DFT results

Q: What does DFT-PBEsol give for the band of the Si-O stretch of OH bonded to Si (mixed with the bend of OH bonded to Si; the lower in wavenumber of 2 such; one mode per cell) at the reacting site after the step O-H* + Si(nPr)Cl3 → O-Si(nPr)Cl2* + HCl on amorphous SiO2 with 4.1 OH per nm² (1.5 nm² cell) (remark: one small patch, and a learned potential made the glass; the product may have lower forms)?
A: The mean length of the stretching bonds is 1.637 Å.